Computed values

We ran r2SCAN on a neutral Mg-site vacancy (V_Mg) (next to 4 Te) in Mg2Zn2STe3 in Pm (32-atom cell, chemical potentials of the pure elements) and found that its formation energy is 3.71 eV.
We ran r2SCAN on a neutral Ti antisite on the Sc site (Ti_Sc) in ScTiMn4 in F-43m (24-atom cell, chemical potentials of the pure elements) (remark: doubtful) and found that its formation energy is -0.57 eV.
When a neutral Si-site vacancy (V_Si) in Y5SnSi2 in I4/mcm (32-atom cell, chemical potentials of the pure elements) is calculated with PBEsol (remark: doubtful: it relaxed to a cell whose proportions differ from the given one's by over 8%), the formation energy is 2.88 eV.
When a neutral Ta-site vacancy (V_Ta) (site 2 of 2) in Ta3PbS6 in P63/mcm (40-atom cell, chemical potentials of the pure elements) is calculated with HSE06 (remark: doubtful: it includes the strain energy of another functional's geometry), the formation energy is 5.09 eV.
When a neutral Cu antisite on the Ag site (Cu_Ag) (next to 2 Ag, 6 Cu and 4 Sn) in Ag2Cu3NiSn2 in Pm (32-atom cell, chemical potentials of the pure elements) is calculated with HSE06 (remark: doubtful: it includes the strain energy of another functional's geometry), the formation energy is -0.28 eV.
We ran LDA on a neutral native Pb interstitial (Pb_i) in Zr5Pb3Se in P63/mcm (36-atom cell, chemical potentials of the pure elements) (remark: doubtful: it includes the strain energy of another functional's geometry) and found that its formation energy is 4.39 eV.
When a neutral Mo antisite on the Al site (Mo_Al) (site 5 of 5) in Mo2NiAl9 in P1 (36-atom cell, chemical potentials of the pure elements) is calculated with optB86b-vdW (remark: doubtful: it includes the strain energy of another functional's geometry), the formation energy is 0.65 eV.
We ran PET-MAD-S 1.6 (machine-learned potential) on a neutral Zn-site vacancy (V_Zn) in Y4Au3Zn in P4/mmm (32-atom cell, chemical potentials of the pure elements) and found that its formation energy is 1.31 eV.
We ran r2SCAN on a neutral Co vacancy (site 1 of 3) in Ru2RhCo3Al6 in Pm (36-atom cell, from the pure elements) and found that its formation energy is 1.45 eV.
When a neutral Al antisite on the Pt site (Al_Pt) in BaPtAl2 in Cmcm (32-atom cell, chemical potentials of the pure elements) is calculated with optB88-vdW (remark: doubtful: it includes the strain energy of another functional's geometry), the formation energy is 2.11 eV.
When a neutral native S interstitial (S_i) in TaNb4Se2S2 in C2/m (27-atom cell, chemical potentials of the pure elements) is calculated with PBEsol, the formation energy is 2.55 eV.
When a neutral Sn-site vacancy (V_Sn) in CaCu3Sn4O12 in Im-3 (40-atom cell, chemical potentials of the pure elements) is calculated with PBEsol, the formation energy is 6.20 eV.
When a neutral Se-on-W antisite (site 3 of 3) in W2SeTe3 in P-6m2 (48-atom cell, from the pure elements) is calculated with TM (remark: doubtful: it includes the strain energy of another functional's geometry), the formation energy is 2.35 eV.
When a neutral C-site vacancy (V_C) in La9In3C2 in P-3m1 (28-atom cell, chemical potentials of the pure elements) is calculated with r²SCAN+SOC, the formation energy is 1.25 eV.
We ran PBEsol on a neutral N antisite on the C site (N_C) in Hf3CN2 in P-1 (24-atom cell, chemical potentials of the pure elements) and found that its formation energy is -1.69 eV.
We ran HSE06 on a neutral Te-site vacancy (V_Te) (8-fold site) in SrTe2 in Pnma (supercell of 24 atoms, under strontium-rich conditions) (remark: doubtful: it includes the strain energy of another functional's geometry) and found that its formation energy is -1.33 eV.
When a neutral Mg antisite on the Sr site (Mg_Sr) (next to 8 Mg, 5 Sr and 1 Y) in Sr3Mg4Y in P4/mmm (32-atom cell, chemical potentials of the pure elements) is calculated with HSE06 (remark: doubtful: it includes the strain energy of another functional's geometry), the formation energy is 0.40 eV.
When a neutral Zn-on-Zr antisite in ZrRh3Zn2 in P-3m1 (36-atom cell, from the pure elements) is calculated with PBEsol, the formation energy is 1.40 eV.
When a neutral native Sn interstitial (Sn_i) in TiVSn2S8 in C2/m (24-atom cell, chemical potentials of the pure elements) is calculated with r2SCAN, the formation energy is -0.83 eV.
When a neutral Se antisite on the Te site (Se_Te) (site 1 of 3) in Cd6S2SeTe3 in P3m1 (36-atom cell, chemical potentials of the pure elements) is calculated with r2SCAN, the formation energy is -0.51 eV.
When a neutral Sb antisite on the As site (Sb_As) in In2Al2AsSb3 in P1 (32-atom cell, chemical potentials of the pure elements) is calculated with PBEsol, the formation energy is 0.26 eV.
When a neutral P-on-As antisite (site 3 of 3) in In4PAs3 in Pm (32-atom cell, from the pure elements) is calculated with r²SCAN+D3(BJ)-ATM, the formation energy is 0.02 eV.
When a neutral Ni antisite on the Ru site (Ni_Ru) (next to 1 Ni, 5 Ru and 7 Ta) in Ta5Ru6Ni in Immm (24-atom cell, chemical potentials of the pure elements) is calculated with PBEsol, the formation energy is 0.49 eV.
When a neutral Al vacancy in Y2InAlN4 in Pm (32-atom cell, from the pure elements) is calculated with HSE06, the formation energy is 7.89 eV.